Calculated properties

With r2SCAN meta-GGA, we obtain for HfB2 (space group P6/mmm) (AlB2-type structure, in tension along [2-1-10], other stresses relaxed) (remark: past the first instability in r2SCAN) a shortest B–B bond length at peak stress among bonds present in the unstrained crystal of 1.73 angstrom, a length of the longest original B–B bond at the stress maximum of 2.18 angstrom, a d_min(Hf–B) at peak stress (neighbor pairs of the unstrained lattice) of 2.47 angstrom and a maximum Hf–B bond length at peak stress (bonds as defined in the unstrained crystal) of 2.71 angstrom.